DFT results

| formula | space group | functional | mean distance from Ni to its 10 nearest neighbours [Å] | mean distance from Pd to its 10 nearest neighbours [Å] |
|---|---|---|---|---|
| La4Ni3PdZn2 | Cm | PBEsol | 2.859 | 2.910 |